crystal & space group & case & method & remark & isotropic ⁹⁹Tc hyperfine coupling a [MHz] & technetium-99 anisotropic hyperfine coupling b (A∥ = a + 2b) [MHz] \\
\hline
wurtzite AlN & P63mc & Tc on Al's site, charge +2, spin 1, about C3v symmetry, nucleus: Tc with 4 N at 1.89 to 1.94 Å, part of the defect and with the most spin & HSE06 & transition-metal guests' couplings missed their lab check; the orbital term is left out, and may be large & -270 & 25.7 \\
monoclinic ZnGaInO4 & P2/m, monoclinic & Tc replacing Ga, Ga and Zn ordered in rows, charge 0, spin 2, about Cs symmetry, nucleus: Tc with 5 O at 2.00 to 2.20 Å, part of the defect and with the most spin & PBEsol on HSE06 geometries & transition-metal guests' couplings missed their lab check; the orbital term is left out, and may be large & -99.6 & -24.3 \\